DFT results

SrZnAsI (#25); PBEsol; electron effective mass: 0.20 electron masses
KAuF4 (I4/mcm); PBE+D3(BJ); electron effective mass: 3.12 electron masses
TiSi2O6 (C222); LDA (remark: doubtful); electron effective mass: 3.07 electron masses
K2TaSbO6 (#123); PBE; electron effective mass: 0.21 electron masses
SrPbTi2O6 (#44), lattice parameters set to BaSrTi2O6 values; PBE; electron effective mass: 0.75 electron masses
Ba2AgSb (#225), (110) biaxial strain, ε = -1%; PBE (remark: doubtful: the gap is so narrow that the bands may be inverted); electron effective mass: 0.15 electron masses
LuNbO4 (#115); PBE (remark: doubtful); electron effective mass: 0.61 electron masses
GaSc3O6 (#146), +2% (0001) biaxial strain, out-of-plane dimension fixed; r2SCAN; electron effective mass: 1.91 electron masses
WSe2, 2D sheet; PBEsol; electron effective mass: 0.35 electron masses
galena (PbS) (#225), under uniaxial strain of +2.4% in the [001] direction, other dimensions fixed; r2SCAN; electron effective mass: 0.18 electron masses; vs measured: PbS (Fm-3m): electron mass = 0.16 m_e (300 K, n-type, 1-17e17 cm-3, apparent Faraday mass assuming spherical energy surfaces, Faraday rotation)
CsKAgScCl6 (#216); optB88-vdW (remark: doubtful); electron effective mass: 2.89 electron masses
tetragonal scheelite BiVO4; WC; electron effective mass: 1.09 electron masses